{"formula": "bare Ru(0001) versus amorphous SiO2 with 4.1 OH per nm²", "case": "initial uptake of (benzene)(1,3-cyclohexadiene)ruthenium after the inhibitor aniline (100 Pa; a full layer wherever it stays), precursor at 10 Pa", "xc": "transition-state theory on r²SCAN+rVV10 (no better than guessing on published processes)", "remark": "this method missed its lab check on sticking probabilities; first steps on ideal surfaces, not a film's selectivity; one patch of a glass that a learned potential made; the limits are for a further step that takes 1 s or no time; the slab has a lower form; this approach missed its lab check on selectivity; uptake on Ru(0001) is rough; uptake on SiO2 may be too low", "lower limit of log10 of the uptake-rate ratio Ru(0001)/SiO2 at 150 °C": -2.3, "lower limit of log10 of the uptake-rate ratio Ru(0001)/SiO2 at 250 °C": -1.8, "lower limit of log10 of the uptake-rate ratio Ru(0001)/SiO2 at 350 °C": -1.5, "upper bound of log_10(r_Ru(0001)/r_SiO2), r = uptake rate, at 150 °C": 0.4, "upper bound of log_10(r_Ru(0001)/r_SiO2), r = uptake rate, at 250 °C": 3.0, "upper bound of log_10(r_Ru(0001)/r_SiO2), r = uptake rate, at 350 °C": 4.8}